Simulation summary

At the PBEsol level, BeCdGeS2O2 in C2 shows a heat of formation of -1.21 eV/atom.
According to r2SCAN, BaAg5 in F-43m has a heat of formation of -0.10 eV/atom.